- bare (0001) β-Si$_3$N$_4$, Si atom (bonded to 3 H and Si; 2.5 Å above the adsorbate-free surface's top heavy atom) of intact adsorbed Si2H6, coverage 0.67 per nm²: r2SCAN ΔSCF on r2SCAN+rVV10 geometries (remark: its lab check passed, but had no case like this; the surface is metastable, as it has a lower form; at best metastable, as a reacted form is lower) E$_B$(Si 2p3/2) (adsorbate-free surface E$_{vac}$ = 0, calibrated to one experimental line) 106.05 eV, Si 2p3/2 relative binding energy (substrate line set to zero) -0.76 eV, Si 2p3/2 XPS shift due to initial-state effects, measured from the substrate's own peak -0.96 eV, final-state component of the Si 2p3/2 CLS (referenced to the substrate line) 0.20 eV
- bare Si$_{0.5}$Ge$_{0.5}$(100) slab with surface dimers buckled in a p(2 × 2) pattern, Si atom (bonded to H and 3 C) of intact adsorbed SiHMe3, coverage 0.82 per nm²: r2SCAN ΔSCF on r2SCAN+rVV10 geometries (remark: its lab check passed, but had no case like this; one random arrangement of the alloy; less sure, as electrons probably drifted into a level that the hole pulls down) E$_B$(Si 2p3/2) (adsorbate-free surface E$_{vac}$ = 0, calibrated to one experimental line) 105.83 eV, Si 2p3/2 relative binding energy (substrate line set to zero) 1.62 eV, final-state component of the Si 2p3/2 CLS (referenced to the substrate line) 1.11 eV